Computed values

compound  space group  functional  result
Cd<sub>4</sub>Te<sub>3</sub>S  Pmn2<sub>1</sub>, no. 31  r2SCAN+SOC  spin-splitting energy ΔE (VB) 0.00 meV; spin-splitting coefficient α<sub>VB</sub> 0.10 eV Å; conduction-band spin splitting 0.00 meV
RbSiS<sub>3</sub>  P-1, no. 2  HSE06  calculated min. direct gap 3.59 eV; bandgap calculated with spin–orbit coupling (SOC) 3.27 eV